Simulation summary

BGaP2 (space group P-4m2, No. 115) | SevenNet-0+D3(BJ) (machine-learned potential) (remark: doubtful: the cell and its end members may not have kept one structure) | alloy formation enthalpy from the F-43m parent compounds GaP and BP 172.1 meV atom⁻¹